Computed values

We ran PBEsol on a neutral cadmium antisite on the zinc site in Cd2Hg3ZnS6 (P3m1, no. 156) (48 atoms/cell) and found that its theoretical gap between filled and empty levels is 0.155 eV. We ran HSE06 on MgMoF6 (P-31c) and found that its theoretical gap between filled and empty levels is 2.220 eV and its largest spin moment on one atom is 1.295 μB. When Cd3ZnSTe3 (Amm2) is calculated with PBEsol, the theoretical gap between filled and empty levels is 0.022 eV. We ran HSE06 on Sn5Ge5Si6 (Cm, no. 8) and found that its theoretical gap between filled and empty levels is 0.100 eV.